Calculations on a loss peak (mostly the antisymmetric C-H stretch of CH3 bonded to Si) in the infrared difference spectrum (after less before, reacting groups only, field normal to the surface, 20 cm-1 line width) of the step SiMe3* → SiMe2* + Me* (earlier: SiMe3(NMe2) dissociates at its bond to NMe2) on uncovered (111) face of aluminum (1.1 nm² cell) with r2SCAN+rVV10 (remark: such values missed their lab check in r2SCAN+rVV10; the product may have lower forms) yield a ν̃_harm of 3062 1/cm.
With rev-vdW-DF2, we obtain for the band of the twist of BH2 bonded to two Ge (mixed with the wag of H bonded to B and Ge; one mode per cell) at the reacting site after the step B2H6(g) → BH3* + BH3(g) (at the two atoms of one dimer (bare Ge and bare Ge)) on otherwise H-covered Ge(001)-2×1 (2.6 nm² cell) (remark: the product may have lower forms) a ν̃_harm of 931 1/cm.
Calculations on the band of the Hf-O stretch of O bonded to Hf and Sn (one mode per cell) at the reacting site after the step Sn-O-H* + HfCl4 → Sn-O-HfCl3* + HCl (earlier: SnCl4 binds at O-H and loses Cl as HCl, then H2O replaces the grafted group's Cl with OH, releasing HCl (three times)) on α-cristobalite SiO2(101) with 4.9 single silanols per nm² (1.6 nm² cell) with GGA-PBEsol (remark: such values missed their lab check in r2SCAN+rVV10; the product may have lower forms; less sure, as it couples to atoms that were held) yield a ν̃_harm of 598 1/cm.
With r²SCAN, we obtain for a complex of Si substituting for Ga and Fe substituting for Ga in alpha-gallium mononitride (charge 0, C1 symmetry, local vibrational mode: the 8th highest of 8, in a phonon gap) (remark: its lab check passed, but had no case like this) a ν_harm of 382 1/cm and a harmonic frequency with the defect's ²⁸Si replaced by ³⁰Si of 377 1/cm.
With GGA-PBEsol, we obtain for the band of the Ge-Si stretch of Si bonded to three Cl and Ge (mixed with the symmetric Si-Cl stretch of Cl bonded to Si; skeletal bend at Si bonded to three Cl and Ge; one mode per cell) at the reacting site after the step SiCl2(g) + Cl* → SiCl3* (at a surface Ge atom next to Ge) on Cl-passivated Si(001)-2×1 (2.4 nm² cell) (remark: the product may have lower forms) a ν̃_harm of 314 1/cm.
Calculations on the band of the O-H stretch of hydrogen-bonded OH bonded to two Al (the lower in wavenumber of 2 such; one mode per cell) at the reacting site after the step O-SiMe3* + ZnEt2 → O-ZnEt* + SiMe3Et (earlier: SiMe3(NMe2) binds at O-H and loses NMe2 as HNMe2) on hydroxylated α-Al2O3(0001) slab bearing 15.3 bridging OH per square nanometer of surface (1.4 nm² cell) with GGA-PBEsol (remark: such values missed their lab check in r2SCAN+rVV10; another conformer than in r2SCAN+rVV10; the product may have lower forms) yield a ν̃_harm of 3281 1/cm.
With r²SCAN, we obtain for a complex of an As monovacancy and C substituting for As in cubic aluminium arsenide (charge 0, Cs symmetry, local vibrational mode: the highest of 11 found about its light atoms, mainly a stretch of Al-C) (remark: the defect has a further local mode, which wasn't calculated) a ν_harm of 683 1/cm, a harmonic mode frequency ω (64-site supercell, Brillouin zone sampled at one point) of 694 1/cm and a harmonic vibrational wavenumber after ¹²C → ¹³C isotopic substitution of the defect's C of 661 1/cm.
With GGA-PBEsol, we obtain for the band of the bend of OH bonded to two Hf (the highest in wavenumber of 4 such; one mode per cell) at the reacting site after the step O-H* + MoO2Cl2 → O-MoO2Cl* + HCl on amorphous HfO2 with 6.7 OH per nm² (1.2 nm² cell) (remark: such values missed their lab check in r2SCAN+rVV10; one small patch, and a learned potential made the glass; the product may have lower forms) a ν̃_harm of 924 1/cm.
Calculations on a complex of Y substituting for Al and C substituting for N in wurtzite aluminium nitride (charge +3, C1 symmetry, local vibrational mode: the only one, mainly a stretch of N-C) with r²SCAN (remark: the structure may be metastable in r2SCAN) yield a ν_harm of 1109 1/cm, a harmonic vibrational wavenumber after ¹²C → ¹³C isotopic substitution of the defect's C of 1085 1/cm and a harmonic vibrational frequency with one ¹⁴N atom 1.40 Å from the defect's C replaced by ¹⁵N of 1095 1/cm.
With rev-vdW-DF2, we obtain for the band of the C-C stretch of CH bonded to two C and Ru (the higher in wavenumber of 2 such; 2 modes per cell) at the reacting site after the step RuCp2 → Ru(C5H5)* + C5H5* on uncovered (111) face of iridium (1.0 nm² cell) (remark: such values missed their lab check in r2SCAN+rVV10; the product may have lower forms) an intensity-weighted mean harmonic frequency of 1341 1/cm.
Calculations on the band of the antisymmetric deformation of CH3 bonded to C (one mode per cell) at the reacting site before the step Et* → CH2=CH2* + H* (earlier: Et is adsorbed alone) on uncovered (110) face of molybdenum (1.1 nm² cell) with r2SCAN+rVV10 (remark: such values missed their lab check in r2SCAN+rVV10) yield a ν̃_harm of 1343 1/cm and a harmonic frequency with H replaced by D of 959 1/cm.
With r2SCAN+rVV10, we obtain for the band of the skeletal bend at Mo bonded to five F and three Rh (mixed with the skeletal bend at Rh bonded to F and 9 Rh; skeletal bend at Rh bonded to F, Mo and 9 Rh; the lower in wavenumber of 2 such; one mode per cell) at the reacting site after the step MoF6 → MoF5* + F* on uncovered (111) face of rhodium (1.0 nm² cell) (remark: such values missed their lab check in r2SCAN+rVV10; the product may have lower forms) a ν̃_harm of 310 1/cm.
Calculations on the band of the scissor of NH2 bonded to Si (4 modes per cell) at the reacting site before the step N-H* + HfCl4 → N-HfCl3* + HCl on β-Si3N4(0001) surface terminated with 6.0 NH2 and 6.0 NH per nm² (1.5 nm² cell) with r2SCAN+rVV10 (remark: such values missed their lab check in r2SCAN+rVV10) yield an intensity-weighted mean harmonic frequency of 1531 1/cm and a harmonic frequency with H replaced by D of 1150 1/cm.
Calculations on a complex of P substituting for Si and B substituting for Si in 4H-carborundum (4H polytype, charge 0, Cs symmetry, local vibrational mode: the highest of 3 found about its light atoms, mostly of atoms other than the defect's P and B, in a phonon gap) with PBEsol at r2SCAN's lattice (remark: its lab check passed, but had no case like this; the defect has a further local mode, which wasn't calculated) yield a ν_harm of 711 1/cm.
With rev-vdW-DF2, we obtain for the band of the N-H stretch of hydrogen-bonded NH bonded to C and Si (one mode per cell) at the reacting site before the step O-H* + O-SiH2(NHtBu)* → (O)2SiH2* + tBuNH2 (earlier: SiH2(NHtBu)2 binds at O-H and loses NHtBu as tBuNH2) on amorphous InGaZnO4 with 6.9 OH per nm² (1.2 nm² cell) (remark: such values missed their lab check in r2SCAN+rVV10; one small patch, and a learned potential made the glass) a ν̃_harm of 3213 1/cm.
Calculations on the band of the S-H stretch of weakly hydrogen-bonded SH2 bonded to Zn (the lower in wavenumber of 2 such; one mode per cell) at the reacting site before the step S-H* + HfCl4 → S-HfCl3* + HCl on H2S/zb-ZnS(110) (one molecule per top-layer Zn, 1/3 dissociated into SH and H) (1.2 nm² cell) with rev-vdW-DF2 yield a ν̃_harm of 2230 1/cm.